Task: estimate the r²SCAN result for the CaInPt (001) surface (Pnma) (terminated by Ca over Pt).
Answer: outward relaxation of surface Ca atoms relative to the slab center -0.06 Å

Task: estimate the r²SCAN result for the Cu2FeSe4Si (001) surface (I-42m) (terminated by half a plane of Cu over 2 Se).
Answer: outward relaxation of surface Cu atoms relative to the slab center -1.26 Å

Q: What does r2SCAN+rVV10 give for the (01-12) surface of Sn3Te4 (R-3m) (ending in half a plane of Te over Sn, half a plane of Te and Sn)?
A: The outward relaxation of surface Te atoms relative to the slab center is 0.29 Å.

Q: What does r²SCAN give for the AlGePd5 (112) surface (P4/mmm) (terminated by 2 Pd over PdAlGe)?
A: The outward relaxation of surface Pd atoms relative to the slab center is -0.08 Å.

Task: estimate the r²SCAN result for the IrNb (100) surface (Pmma) (terminated by IrNb over IrNb).
Answer: outward relaxation of surface Nb atoms relative to the slab center 0.13 Å and outward relaxation of surface Ir atoms relative to the slab center -0.17 Å

Task: estimate the r²SCAN result for the FeB-type NiY (101) surface (Pnma) (terminated by Y over Y and Ni).
Answer: outward relaxation of surface Y atoms relative to the slab center -0.23 Å

Q: What does r²SCAN give for the FLaSe (10-10) surface (P63/mmc) (terminated by F (out of LaF) over La (out of LaF) and 2 Se)?
A: The outward relaxation of surface F atoms relative to the slab center is -0.09 Å.

Q: What does r²SCAN give for the B2La3N3Ni2 (101) surface (I4/mmm) (terminated by half a plane of N over La and Ni)?
A: The outward relaxation of surface N atoms relative to the slab center is -0.48 Å.

Task: estimate the r²SCAN result for the C15 NpOs2 (100) surface (terminated by half a plane of Os over Np).
Answer: outward relaxation of surface Os atoms relative to the slab center -0.52 Å

Q: What does r²SCAN give for the CuErGe (10-10) surface (P63mc) (terminated by half a plane of Er over CuGe)?
A: The outward relaxation of surface Er atoms relative to the slab center is -0.32 Å.

Task: estimate the r²SCAN result for the tetragonal NbO4Y (112) surface (terminated by O over 2 O).
Answer: outward relaxation of surface O atoms relative to the slab center -0.08 Å

Q: What does r²SCAN give for the (001) surface of orthorhombic TiNiSi (Pnma) (ending in Ni over Si)?
A: The outward relaxation of surface Ni atoms relative to the slab center is -0.22 Å.

Task: estimate the r²SCAN result for the MgO6Pd2Pt (021) surface (Cmmm) (terminated by 2 O over O).
Answer: outward relaxation of surface O atoms relative to the slab center 0.05 Å

Q: What does r²SCAN give for the Al2Fe7 (11-20) surface (P-3m1) (terminated by Al2Fe7 over Al2Fe7)?
A: The outward relaxation of surface Al atoms relative to the slab center is 0.05 Å.

Task: estimate the r²SCAN result for the (100) surface of SrZrGe2O7 (C2) (ending in GeO over O).
Answer: outward relaxation of surface Ge atoms relative to the slab center -1.13 Å and outward relaxation of surface O atoms relative to the slab center -0.17 Å

Q: What does r²SCAN give for the Ca2N3V (001) surface (C2/c) (terminated by N over Ca)?
A: The outward relaxation of surface N atoms relative to the slab center is -0.09 Å.

Task: estimate the r²SCAN result for the (131) surface of Sc6PTe3Se2 (C2/m) (ending in Sc over Sc4PTe3Se2).
Answer: outward relaxation of surface Sc atoms relative to the slab center -0.48 Å

Task: estimate the r²SCAN result for the (11-3) surface of La2CoIrO6 (P21/c) (ending in O over 3 O).
Answer: outward relaxation of surface O atoms relative to the slab center -0.17 Å

Task: estimate the r²SCAN result for the (110) surface of CaB4O7 (Pmn21) (ending in BO over 2 O).
Answer: outward relaxation of surface B atoms relative to the slab center 0.04 Å and outward relaxation of surface O atoms relative to the slab center -0.24 Å

Task: estimate the r²SCAN result for the (10-1) surface of Ca13Al14 (C2/m) (ending in 2 Ca over Ca).
Answer: outward relaxation of surface Ca atoms relative to the slab center -0.34 Å

Task: estimate the r²SCAN result for the Ba6OSi2 (010) surface (P21/c) (terminated by Ba over Ba and Si).
Answer: outward relaxation of surface Ba atoms relative to the slab center -0.18 Å

Task: estimate the r²SCAN result for the NiP5Ti2 (001) surface (Pnma) (terminated by P over P and Ti).
Answer: outward relaxation of surface P atoms relative to the slab center -0.48 Å

Q: What does r²SCAN give for the O3Pb2 (10-1) surface (P21/c) (terminated by O over O and O)?
A: The outward relaxation of surface O atoms relative to the slab center is -0.35 Å.

Q: What does r2SCAN+rVV10 give for the Ni2SbTe2 (0001) surface (P63/mmc) (terminated by Te over Ni)?
A: The outward relaxation of surface Te atoms relative to the slab center is 0.02 Å.

Task: estimate the r²SCAN result for the BeF4Sr (11-1) surface (P21/c) (terminated by F (out of 3 F) over 2 F (out of 3 F) and Sr).
Answer: outward relaxation of surface F atoms relative to the slab center -0.06 Å

Task: estimate the r²SCAN result for the Ni3S2Tl2 (0001) surface (R-3m) (terminated by half a plane of Tl over S).
Answer: outward relaxation of surface Tl atoms relative to the slab center 0.22 Å

Task: estimate the r²SCAN result for the Bi2O9Si3 (10-10) surface (P63/m) (terminated by 2 O over Bi2O2, Si, O, Si, O and 2 O).
Answer: outward relaxation of surface O atoms relative to the slab center -0.05 Å

Task: estimate the r²SCAN result for the NiYb (001) surface (Pnma) (terminated by NiYb over NiYb).
Answer: outward relaxation of surface Yb atoms relative to the slab center -0.05 Å and outward relaxation of surface Ni atoms relative to the slab center -0.34 Å

Task: estimate the r²SCAN result for the (10-11) surface of Y4MgAg2Zn (R-3m) (ending in half a plane of Mg over Y).
Answer: outward relaxation of surface Mg atoms relative to the slab center -0.01 Å

Task: estimate the r2SCAN+U result for the SrNi2(PO4)2·2H2O (20-1) surface (C2/m) (terminated by half a plane of SrNi2 over 2 O).
Answer: outward relaxation of surface Sr atoms relative to the slab center -0.53 Å

Task: estimate the r²SCAN result for the (100) surface of CaNiGe (P4/nmm) (ending in half a plane of CaNiGe over CaNiGe).
Answer: outward relaxation of surface Ca atoms relative to the slab center 0.22 Å, outward relaxation of surface Ni atoms relative to the slab center -0.25 Å and outward relaxation of surface Ge atoms relative to the slab center 0.12 Å

Q: What does r²SCAN give for the AgO6SiTe (110) surface (C2/c) (terminated by Si over 2 O (out of TeO2), O, O, Te (out of TeO2) and Ag2O4)?
A: The outward relaxation of surface Si atoms relative to the slab center is -0.59 Å.